Computed values

crystal; case; method; remark; result
an isolated pair of neutral Be and Tl atoms; lowest electronic state found, relative to the separate atoms; scalar-relativistic ωB97M-V; not checked against measurements; "pair interaction energy at an interatomic distance of 0.45 Å 740.3 eV; pair interaction energy at an interatomic distance of 0.5 Å 549.9 eV; pair interaction energy at an interatomic distance of 0.6 Å 323.4 eV"
bare amorphous HfO2; etch step CH3F(g) → CH3 (on 1 O) + F (on 1 Hf) (CH3F breaking its C-F bond), 1.19 nm² cell; r2SCAN+rVV10; "not checked against measurements; one patch of a glass that a learned potential made"; "ΔE_ads before reaction (negative if bound) -1.06 eV; E(product) − E(separated reactants) -1.96 eV"
bare Si(001)-2×1; reaction SiH3Cl(g) → SiH2Cl* + H* (dissociative adsorption) at facing atoms of two dimer rows (bare Si and bare Si), simulation cell of area 2.36 nm²; transition-state theory on r2SCAN+rVV10; this method missed its lab check on barriers; "log10 of the barrier-crossing rate in s⁻¹ per vacant site from the gas phase at 400 °C and 1 Torr 4.2; log10 of the barrier-crossing rate in s⁻¹ per vacant site from the gas phase at 600 °C and 1 Torr 3.6; log10 of the barrier-crossing rate in s⁻¹ per vacant site from the gas phase at 800 °C and 1 Torr 3.3; log10 of the barrier-crossing rate in s⁻¹ per vacant site from the gas phase at 1000 °C and 1 Torr 3.1; common logarithm of the rate coefficient in s⁻¹ for reaction from the adsorbed state at T = 400 °C 11.8; common logarithm of the rate coefficient in s⁻¹ for reaction from the adsorbed state at T = 600 °C 11.9"
V_O in a-In-Ga-Zn-O (In:Ga:Zn = 10:1:1); Δμ = 0 relative to ½O₂, EF = CBM, sample 1 with 177 atoms; HSE06 (relaxed in HSE06); "a learned potential made the glass; not checked against measurements"; ΔEf(min) + ΔEm(long-range) for charge state +2 2.89 eV
short-circuited VN(111)/AlN(0001)/VN(111) capacitor with a wurtzite film and N-terminated electrodes; 8 cation planes thick, rock-salt VN strained to fit the film, abrupt single-domain model, at the interface that the polarization points away from; r2SCAN+rVV10; "not checked against measurements; the electrode is strained by up to 5.6%; an electrode reconstructed"; "surface density of atomic contacts between the film's nitrogen and the electrode's nitrogen 1.7 per nm²; minimum N–N contact distance across the film/electrode interface 1.45 Å; mean contact length d_mean between the film's nitrogen and the electrode's nitrogen 1.45 Å; density of atomic contacts across the interface between film-side N and electrode-side V 8.6 per nm²; closest N(film)···V(electrode) contact 1.89 Å; mean interfacial bond length between film N and electrode V 2.11 Å"
trifluoroacetylacetone (enol) adsorbed on bare W(110); coverage 0.88 per nm², intact; rev-vdW-DF2; the same calculation in r2SCAN+rVV10 missed its lab check; adsorbate binding energy Eb (more negative = stronger binding) -2.91 eV
wurtzite AlN with Zn on 8.33% of the cation sites and Zr on 8.33% of the cation sites; (0001) film at +2% biaxial strain, one quasi-random Al40Zn4Zr4N48 cell; DFT-PBEsol; the same calculation in HSE06 missed its lab check; theoretical Eg (counting any defect levels) 2.27 eV
surface reaction Si₂H₆_ads → SiH₃SiH₂_ads + H_ads on Mo(110) with 8.0 × 10¹⁴ cm⁻² of preadsorbed O; A = 1.12 nm²; r2SCAN+rVV10//rev-vdW-DF2; "the same calculation in rev-vdW-DF2 missed its lab check on clean surfaces' barriers; the layer rearranges into a higher form than its reference, and a lower one may exist"; ETS relative to the gas-phase reactant -2.64 eV